Computed values

According to DFT (r2SCAN), Ta3MoO6 in R3 (remark: without LO-TO splitting) has an ω_max(Γ) of 602 cm⁻¹.
According to DFT-PBEsol, rhombohedral ordered AlP0.5Sb0.5 in R3m ((10-10) in-plane biaxial strain of -3%) (remark: without LO-TO splitting) has an ω_max(Γ) of 437 cm⁻¹.
At the vdW-DF3-opt1 level, tetragonal ordered Sc0.5Al0.5N in P4/mmm shows a V/N of 10.0 Å3/atom.
At the r²SCAN+SOC level, trigonal GaLiCs2Cl6 in P-3m1 (remark: doubtful: it includes the strain energy of another functional's geometry) shows an enthalpy of formation of -1.91 eV/atom.
According to DFT-PBEsol, cubic IrRuZrSc in F-43m (remark: without LO-TO splitting) has an ω_max(Γ) of 263 cm⁻¹.
According to DFT (r2SCAN), tetragonal CSi9 in I-4 (remark: doubtful) has a CBM effective mass of 0.27 m₀.
According to r²SCAN+D3(BJ)-ATM, rhombohedral Mg3ZnS3Se in R3m has a theoretical direct gap Eg,dir of 2.806 eV.
According to SevenNet-0 (machine-learned potential), tetragonal ZnNiPtTi in I-4m2 (-0.75% uniaxial deformation along [100]) has a frequency of the lowest Γ-point optical mode (negative values denote imaginary frequencies) of 77.21 cm⁻¹.
At the RPA@r²SCAN level, ScAl2N3 in Imm2 shows an enthalpy of formation of -1.55 eV/atom.
According to rVV10, trigonal Sc4SnSe7 in P-3m1 has a frequency of the lowest Γ-point optical mode (negative values denote imaginary frequencies) of 16.32 cm⁻¹.
At the DFT-PBEsol level, Mo2CSi in P63/mmc (on the lattice of Ti2CSi) shows a frequency of the lowest Γ-point optical mode (negative values denote imaginary frequencies) of 69.64 cm⁻¹.
According to DFT (LDA), PbCdSn2Te4 in P2/m (-0.8% uniaxial strain along [001]) has a V/N of 29.9 Å3/atom.
At the DFT-PBEsol level, orthorhombic AgNa2F3 in Immm shows a V/N of 13.3 Å3/atom.
At the PBEsol+D3(BJ) level, rhombohedral SnAg2GeBr6 in R3 shows a CBM effective mass of 1.07 m₀.
At the sX-LDA level, AlBN2 in Pmn21 shows a theoretical electronic band gap of 5.32 eV.
At the OFR2 level, NbNiSn in F-43m (at 3 GPa) shows a theoretical electronic band gap of 0.00 eV.
At the hybrid DFT (HSE06) level, In2GaAlP4 in Pm shows a smallest first-neighbour distance of aluminum of 2.356 angstrom and a maximum first-shell bond length around aluminum of 2.429 angstrom.
According to r²SCAN+D3(BJ), monoclinic VW2S3Se3 in Cm has a V/N of 18.9 Å3/atom.
According to AM05, rhombohedral Al3InP2As2 in R3m (pressurized to 4 GPa) has a V/N of 21.8 Å3/atom.
At the DFT (r2SCAN) level, orthorhombic Al3Sr2 in Fdd2 shows an electronic density of states near the Fermi level (within about 0.2 eV) of 0.553 states/eV per atom.
At the PET-OMAD-S (machine-learned potential) level, Zr2PtPdGa2 in P-6m2 (remark: without LO-TO splitting) shows an ω_max(Γ) of 238 cm⁻¹.
At the DFT-PBEsol level, monoclinic Cu2RbCs3As2 in Pm shows a compression modulus of 19 GPa.
According to PBEsol+DMFT, BaRuAs2 in R-3m has a theoretical electronic band gap of 0.00 eV.
At the DFT-PBEsol level, tetragonal SnPd3 in I4/mmm (in the unit cell of Ni3Sn) shows an electronic density of states near the Fermi level (within about 0.2 eV) of 0.257 states/eV per atom, a Fermi velocity averaged over the Fermi surface of 9.807 10⁵ m/s, an intraband plasma frequency ωp (isotropic average) of 7.399 eV, a bare in-plane plasma frequency ωp,ab of 6.426 eV, a ħω_p,c of 9.037 eV and a direction-averaged resistivity scaling figure of merit (ρ0λ) of 9.143 10⁻¹⁶ Ω m².
According to DFT (r2SCAN), hexagonal SnAuBa in P6_3/mmc ((11-20) in-plane biaxial strain of -0.75%) (remark: without LO-TO splitting) has an ω_max(Γ) of 151 cm⁻¹.
According to DFT-PBEsol, tetragonal ordered Cs0.5Li0.5Cl in P4/nmm has a V/N of 27.4 Å3/atom.
At the TM level, Pd4Al3 in Immm shows an electronic density of states near the Fermi level (within about 0.2 eV) of 0.362 states/eV per atom.
According to RS-DDH, monoclinic MgSr5O6 in C2/m ((100) in-plane biaxial strain of +1%) has a theoretical electronic band gap of 5.89 eV.
According to PET-MAD-S 1.6 (machine-learned potential), LiAgSc2S4 in I-4 (remark: without LO-TO splitting) has an ω_max(Γ) of 346 cm⁻¹.
At the BEEF-vdW level, cubic AuFe4Zr in F-43m ((001) in-plane biaxial strain of -1.5%) shows a net spin moment of 1.40 μB per atom.
According to hybrid DFT (HSE06), herzenbergite (SnS) (pressurized to 4.5 GPa) has a theoretical direct gap Eg,dir of 1.089 eV. In the lab, SnS (orthorhombic, Pnma) at ambient pressure shows a smallest direct gap of 1.3 eV (bulk).
According to DFT (r2SCAN), YInW2O8 in P-3m1 has an enthalpy of formation of -2.49 eV/atom.